SnGeO4 (P-3m1), -1% biaxial strain in the (0001) plane; rVV10; a-axis lattice constant: 3.082 Å; c: 9.065 Å; mass per unit volume: 5.685 g/cm^3; average nearest-neighbor distance: 2.050 Å; shortest Sn nearest-neighbour distance: 2.091 Å; longest Sn bond length in the first coordination shell: 2.091 Å